Crystal  Space group  Case  Method  Remark  net spin moment [Bohr magnetons per atom]  experimental value
Y$_3$NiAlS$_7$  P6$_3$, #173  ε$_{biax}$ = +2% in the (0001) plane, all other strains zero  DFT (PBE)  not the ground state; doubtful  0.0  -
Ru$_3$Cu$_2$  P$\bar{3}$m1, #164  -  DFT-LDA  -  0.1  -
RuAu$_4$  R$\bar{3}$m, #166  ε$_{biax}$ = +1.5% in the (0001) plane, all other strains zero  DFT (r2SCAN)  -  0.3  -
CuNiF$_4$  Cmmm, #65  -  DFT (r2SCAN)  -  0.5  -
TiNbO4  R-3m  on the lattice of HfNbO4  DFT (PBE)  -  0.2  -
Zr3VO8  Pm-3m  at 4 GPa  DFT (PBEsol)  -  0.1  -
TiVO$_4$  Pmn2$_1$, #31  lattice fixed to that of TiMnO$_4$  hybrid DFT (HSE06)  -  0.2  -
NiClI  -  two-dimensional (2D) nanosheet, in-plane strain: +1.2%, biaxial  DFT (PBEsol)  doubtful  0.7  -
Co$_9$PtNi$_2$  P4/mmm, #123  under biaxial strain of +1.5% in the (001) plane  DFT-LDA  -  1.3  -
RuCo  Cmmm, #65  -  DFT-LDA  -  0.9  -
Ti$_2$Mo$_2$CN$_3$  P3m1, #156  uniaxial strain ∥ [0001]: -0.5%  rev-vdW-DF2  doubtful  0.1  -
Ag$_3$V$_2$SbO$_6$  C2/m, #12  -  PBE+U  -  0.0  -
MoNbTi$_2$O$_8$  C2/m, #12  under 8 GPa  LDA+U  -  0.2  -
MnVO$_4$  Cmmm, #65  -  DFT (PBE)  -  0.6  -
CoZnO$_2$  R$\bar{3}$m, #166  starting from the R$\bar{3}$m structure  PBE+U  not the ground state  0.8  -
NdMn$_2$Si$_2$  I4/mmm, #139  uniaxial strain ∥ [110]: +2.25%  DFT (PBEsol)  -  1.3  unstrained NdMn2Si2 (ThCr2Si2 type, I4/mmm): saturation moment per atom = 1.03 μB (powder, 4.2 K, at 20 kOe, Faraday method)